Within HSE06 hybrid DFT, Zn₂GaO₂N [Cmc2₁, orthorhombic] is found to have a highest vibration at Γ, without the longitudinal shift, in HSE06 of 729 cm⁻¹, a scattering efficiency of the strongest Raman line between 150 and 450 cm⁻¹ in HSE06 of 63.9 10⁻⁹ per cm and steradian, a scattering efficiency of all the Raman lines between 150 and 450 cm⁻¹, longitudinal ones aside, in HSE06 of 79.7 10⁻⁹ per cm and steradian, a share of the strongest Raman line between 150 and 450 cm⁻¹ in the spectrum's area, in HSE06 of 48 % and a strongest Raman line between 150 and 450 cm⁻¹ in HSE06 of 267 cm⁻¹. The (001) surface of Sc2Pt [Pnma] was studied in r2SCAN meta-GGA, where its work function equals 3.07 eV. BiGaS₃ [P2₁/m, monoclinic] was studied in phonons at Γ and the response to a field (r²SCAN+rVV10), where its static permittivity, as AMSET was given it equals 17.0 and its polar phonon's effective energy equals 30 meV. Sr(SH)I [P63mc] was studied in r²SCAN+rVV10, where its magnetic moment equals 0.00 μB/atom. Within G₀W₀@r²SCAN, YNi₂Ga₂ [I4/mmm, tetragonal] (start: r²SCAN) is found to have a lifetime of electrons at 2 eV by G0W0 of 5.0 fs, an inelastic mean free path of electrons at 2 eV by G0W0 of 3.8 nm, a lifetime of holes at 2 eV by G0W0 of 3.6 fs, an inelastic mean free path of holes at 2 eV by G0W0 of 0.5 nm and an inelastic mean free path of electrons at 5 eV by G0W0 of 0.8 nm. Measurements on LaCuO2 (R-3m) find a bulk modulus of 154 GPa (delafossite, rhombohedral, powder, high-pressure XRD). Within r²SCAN+rVV10, delafossite LaCuO₂ is found to have a bulk modulus of 111 GPa. Ca4HgSe5 [R3m] was studied in r2SCAN meta-GGA, where its density equals 3.68 g/cm³, its energy above competing phases equals 264 meV/atom and its cohesive energy equals 3.79 eV/atom. Ti₃NbC [C2/m, monoclinic] was studied in r²SCAN with the coupling to phonons, where its Sommerfeld coefficient γ in r2SCAN, with any correction for spin-orbit coupling equals 15.83 mJ/(mol K²). MgHfPd [P4/nmm] was studied in r2SCAN meta-GGA, where its spin polarisation of the current, negative for the minority spin equals 0.00 %, its lowest plasma frequency of any direction equals 4.19 eV, its highest plasma frequency of any direction equals 5.52 eV, its resistivity times mean free path equals 12.2 10⁻¹⁶ Ω m², its resistivity times mean free path, along the best axis equals 11.0 10⁻¹⁶ Ω m² and its resistivity times mean free path, along the worst axis equals 15.5 10⁻¹⁶ Ω m². Within Boltzmann equation in r²SCAN+U, Ba2GdCu3O6 [P4/mmm] is found to have a share of the lattice thermal conductivity that is tunnelling between modes at 300 K by the Boltzmann equation in r2SCAN+U of 7.00 % and a mean width of the phonons, as a share of their frequency, at 300 K by the Boltzmann equation in r2SCAN+U of 3.20 %. Within HSE06 hybrid DFT, SrMg14ZnO16 [P4/mmm] is found to have a theoretical band gap with spin-orbit coupling of 4.55 eV, a density of 3.92 g/cm³ and an energy above competing phases of 101 meV/atom. CuV₅O₁₂ [C2/m, monoclinic] was studied in r²SCAN+U, where its volume equals 10.8 Å³/atom. Within r2SCAN meta-GGA, Hf3PdC [Cmcm] is found to have a density of 12.82 g/cm³, an energy above competing phases of -5 meV/atom, a cohesive energy of 6.97 eV/atom and a states at Fermi level of 0.54 per eV per atom. Li4NiFe3(PO4)4 [Pm] was studied in r²SCAN+U, where its largest atomic moment equals 3.45 μB, its magnetisation equals 0.08 T and its lead of parallel spins over the best other order equals -12 meV per magnetic atom. SrCaTi2O6 [Cmcm] was studied in r²SCAN+rVV10, where its bulk modulus equals 192 GPa. Within ensemble Monte Carlo (on r²SCAN's valleys corrected by HSE06, with an input set by hand), Cu₄TiS₄ [I4̄2m, tetragonal] (bands: hse06, direction: fastest, kelvin: 300, field: 100, length: 50, mass: 2) (remark: with an input chosen by hand, with imaginary phonons left out) is found to have an electron mobility along the field by Monte Carlo of 16 cm²/(V s).